{"compound": "rhombohedral Cd1 In2 O6 Sn1", "space_group": "R-3", "method": "PBEsol", "remark": "without LO-TO splitting", "highest-frequency Γ mode without LO–TO splitting [1/cm]": 636}
{"compound": "hexagonal Lu2 Mg1 N1", "space_group": "P63/mmc", "method": "PET-OMat-S (machine-learned potential)", "remark": "without LO-TO splitting", "highest-frequency Γ mode without LO–TO splitting [1/cm]": 378}